DFT results

CHNH* on Al-terminated D0₂₃ (tI16) ZrAl3(110); rev-vdW-DF2; length of the N–H bond in the adsorbed state 1.03 Å